Simulation summary

r2SCAN predicts that YBi(PO4)2 [I-4m2] (at 600 K) has a κL of 3.7 W/(m·K), a lattice contribution to thermal conductivity in the isotopically pure limit of 3.7 W/(m·K), a phonon thermal conductivity κph in grains of size 100 nm of 3.0 W/(m·K), a thermal diffusivity α (lattice only) of 1.3 mm²/s, an isochoric heat capacity per unit volume of 2.89 MJ/(m³ K) and an anharmonic phonon line width in % of frequency (heat-capacity-weighted average) of 3.0. PBEsol+SOC gives Pd2Sn [Pnma] a Tc using a Morel–Anderson pseudopotential μ* of 0.10 of 0.14 K and a Tc using a Morel–Anderson pseudopotential μ* of 0.16 of 0.00 K. r²SCAN+SOC predicts that SbS2 [C2/m, #12] has a carrier concentration n = p in the undoped material at 600 K of 3.4e+14 per cm³ and a carrier concentration n = p in the undoped material at 900 K of 4.9e+16 per cm³. HSE06+SOC gives p-type carriers in K2PbP4O12 [I-4, #82] a maximum S²σ/τ at 300 K of 4.6 ×10¹⁰ W/(m K² s), a maximum S²σ/τ at 600 K of 11 ×10¹⁰ W/(m K² s) and a maximum S²σ/τ at 900 K of 13 ×10¹⁰ W/(m K² s).